Calculated properties

[optB86b-vdW] Ca2Pd2CuGe3 [No. 6]: density of electronic states g(E) within roughly 0.4 eV on either side of the Fermi level = 0.550 states/eV per atom